Computed values

Crystal, Space group, Case, Functional, Remark, ΔE_sub [eV]
Ta₂PdS₆, C2/m, "P replacing S (P(S)) (site 1 of 3), 1-in-18 replacement", PET-OMat-S (machine-learned potential), doubtful: it includes the strain energy of another functional's geometry, 1.7